| crystal | symmetry | system | theory | remark | result |
|---|---|---|---|---|---|
| homogeneous gas-phase protolytic reaction between Ta(CH3)2(OH)Cl2 and H2O producing Ta(CH3)(OH)2Cl2 and CH4 | - | - | ωB97M-V//ωB97X-D3(BJ) | - | Eckart tunneling correction factor for the highest transition state at 100 °C 3.2; Eckart tunneling correction factor for the highest transition state at 200 °C 2; Eckart tunneling correction factor for the highest transition state at 300 °C 1.6; Eckart tunneling correction factor for the highest transition state at 400 °C 1.4 |
| CH2OH(a) → CHOH(a) + H(a) on RuAl(110)-Al/Ru | - | - | optB88-vdW//rev-vdW-DF2 | not checked against measurements | ΔE_rxn (species adsorbed separately) -0.57 eV |
| uncovered (110) face of molybdenum | - | band of the in-plane vibration of H bonded to three Mo (the highest in wavenumber of 3 such; 2 modes per cell) at the reacting site after the step SiH2* → SiH* + H* (earlier: SiH4 dissociates at its bond to H, then the fragment gives H to the face), 1.1 nm² cell | GGA-PBEsol | not checked against measurements; the product may have lower forms | IR intensity per cell from the dynamic dipole normal to the surface 0.3 km/mol |
| zinc-blende GaAs | F-43m | Be_{Ga}-Te_{As} pair, charge 0, atom: Be with 3 As at 2.26 Å and 1 Te at 2.51 Å, part of the defect | r²SCAN | - | Be Bader charge q (ground state) 1.54 e |
| substitutional Cl on the O site in amorphous In-Zn-O (In:Zn = 1:5) | - | Fermi level at the conduction band minimum, against ½Cl2 and ½O2 | HISS | a learned potential made the glass; not checked against measurements; the sites that gave a value needn't be typical; some sites trap no further electrons; some of its traps are shallow in r2SCAN, and may ionise in a larger cell | formation energy spread (1σ) over sites at charge -1 1.16 eV |
| 4H-SiC | P63mc | Cl on C's site next to Ga on Si's site, 4H polytype, charge -1, spin 1/2, on the hexagonal site of C and the hexagonal site of Si, about C1 symmetry, nucleus: C with 4 Si at 1.83 to 1.89 Å, 1.83 Å from the atom with the most spin | r2SCAN on HSE06 geometries | in a test radical the isotropic part was over 25% off the all-electron value | isotropic HFCC for ¹³C 26.3 MHz; dipolar part of the ¹³C hyperfine interaction, (A∥ − A_iso)/2 2.98 MHz |
| gaseous CoClBr | - | name: bromochlorocobalt | G0W0@ωB97X-D3(BJ)//ωB97X-D3(BJ) | not checked against measurements | binding energy of the occupied level numbered 1 from the HOMO, degenerate sets counted once 11.1 eV; binding energy of the occupied level numbered 2 from the HOMO, degenerate sets counted once 11.1 eV; binding energy of the occupied level numbered 3 from the HOMO, degenerate sets counted once 11.3 eV; binding energy of the occupied level numbered 4 from the HOMO, degenerate sets counted once 12.1 eV; binding energy of the occupied level numbered 5 from the HOMO, degenerate sets counted once 12.2 eV; binding energy of the occupied level numbered 6 from the HOMO, degenerate sets counted once 12.2 eV |
| bixbyite Y2O3 | - | H_{i}-O_{i} pair, charge +1, C1 symmetry | PBEsol at r2SCAN's lattice | the structure may be metastable in r2SCAN | H-O bond distance at the defect site 1.009 angstrom; d(H···O) from the defect H to the closest acceptor it faces 1.829 angstrom; O-O bond distance at the defect site 1.471 angstrom |
| manganese-doped P6₃mc ZnO with 1.39% substitution on the zinc sublattice (5.9×10²⁰ dopant atoms/cm³) | - | periodic array of neutral dopants, at the undoped r2SCAN lattice, no spin-orbit coupling | TASK on r2SCAN geometries | not checked against measurements | calculated band center of the majority-spin Mn d states within the gap relative to E_VBM 0.62 eV; calculated onset of the majority-spin Mn d-derived gap states above the VBM 0.60 eV; calculated E_top of the majority-spin Mn d gap level − E_VBM 0.65 eV; occupation of the majority-spin Mn d level in the band gap 100 %; localization on Mn of the majority-spin Mn d level in the gap 60 % |
| monoclinic ZrO2 | P21/c | C on O's site next to Mg on Zr's site, charge 0, spin 1, on the O site with 3 Zr at a mean 2.09 Å, about C1 symmetry, nucleus: O with 3 Zr at 2.15 to 2.21 Å and 1 Mg at 2.27 Å, 2.7 Å from the atom with the most spin | r2SCAN on HSE06 geometries | - | nuclear quadrupole coupling constant of ¹⁷O 0.84 MHz; N↑ − N↓ in the atom's Voronoi cell 0.038 electrons |
| interstitially incorporated Au in amorphous Ta36Si14N50 | - | relaxed from the largest voids, mean over sites | RPBE on r2SCAN geometries | the same calculation in r2SCAN missed its lab check; a learned potential made the glass; the glass settled further at some sites; other atoms move most in some hops; an estimate, as the glass settled further at some sites; single hops understate the barrier to diffusion | insertion energy at the transition state of the easiest hop, with respect to bulk Au 2.83 eV |
| H2SO4-promoted Si–N hydrolysis of the silicon nitride model cluster Si(OH)3-NH2 in water | - | 3 further explicit waters, etchant at 1 mol/L, its parts already together, associative path | PBE0-D3(BJ)/SMD//B3LYP-D4 | this method missed its lab check | ΔGRC relative to isolated reactants (T = 25 °C) -31.4 kJ mol⁻¹ |
| rutile GeO2 | P4_2/mnm | Ir_{Ge}, net spin 2 μB at charge +1 and 1 μB at charge 0 | HSE | such values missed their lab check | relaxation energy in charge state +1, from the equilibrium geometry of charge state 0 0.72 eV; S (q = +1, from the q = 0 geometry) 9.4; accepting-mode phonon energy ħΩ for charge state +1, along the +1/0 configuration coordinate 68 meV; relaxation energy in charge state 0, from the equilibrium geometry of charge state +1 0.73 eV; S (q = 0, from the q = +1 geometry) 9.5; accepting-mode phonon energy ħΩ for charge state 0, along the +1/0 configuration coordinate 69 meV |
| α-cristobalite SiO2(101) functionalized with 4.9 NH2 groups per square nanometer | - | reaction N-H* + SiH2(NEt2)2 → N-SiH2(NEt2)* + HNEt2 (first ligand exchange), 1.63 nm² cell | transition-state theory on rev-vdW-DF2//r2SCAN+rVV10 | r2SCAN+rVV10 missed its lab check on barriers; the surface is metastable, as it has a lower form | log_10 k(100 °C) for barrier crossing by the adsorbed reactant (k in s⁻¹) -5.2; log_10 k(200 °C) for barrier crossing by the adsorbed reactant (k in s⁻¹) -1.5; log_10 k(300 °C) for barrier crossing by the adsorbed reactant (k in s⁻¹) 0.9; log_10 k(400 °C) for barrier crossing by the adsorbed reactant (k in s⁻¹) 2.6 |
| uncovered (0001) face of cobalt | - | surface Co atom (bonded to 9 Co, and to Cl and Sn of the adsorbate; 0.1 Å above the adsorbate-free surface's top heavy atom) beside reacted SnCl4 (split into Sn (on Co) and 4 × Cl (on Co)), coverage 1.19 per nm² | PBEsol ΔSCF on r2SCAN+rVV10 geometries | its lab check passed, but had no case like this; its calibration, in a metal, may not carry over; other products may be lower; about the mean of a spin-split line | Co 2p3/2 core-level binding energy (CLBE, Fermi-level reference, aligned to one measured peak) 778.13 eV |
| gaseous RhCp(CO)(SMe2) | - | name: carbonyl(cyclopentadienyl)(dimethyl sulfide)rhodium | binary-encounter-Bethe (BEB) theory on G0W0 levels//ωB97X-D3(BJ) | not checked against measurements | maximum total electron-impact ionization cross section 33.7 Å²; peak position of the electron-impact ionization cross section 72 eV |